* isolated Co adatom on Cu(111) whose top layer contains Ag at a fraction of 1/4: r2SCAN+rVV10 (remark: the added element's arrangement is assumed) d(ad–Cu), shortest, most stable site 2.38 Å, vertical distance above the outermost atom of the clean surface, at the minimum-energy site 1.40 Å, net Bader charge at the lowest-energy adsorption site 0.20 e, Hirshfeld spin moment (absolute value) of the adsorbed atom at its global-minimum adsorption site 2.08 Bohr magnetons